formula, symmetry, theory, remark, result
Re-Al compound Re2Al, "I4/mmm, no. 139", PBEsol + defect scattering theory, not checked against measurements, "ρ_0 per at.% excess Re (dilute limit, Re_Al antisites) 21.0 uOhm cm; ρ_0 per at.% excess Al (dilute limit, Al_Re antisites) 35.2 uOhm cm"
Al-Re compound Al6Re, "Cmcm, no. 63", RPBE + defect scattering theory, "not checked against measurements; this defect holds the excess only below a site fraction of about 7e-08 at 400 °C; only the initial slope, as a whole at.% may add far less; may not be converged with the cell's size", "residual resistivity per at.% of excess Re (dilute limit, with Al vacancy as the compensating defect, at the 8f Al site) 268 μΩ cm"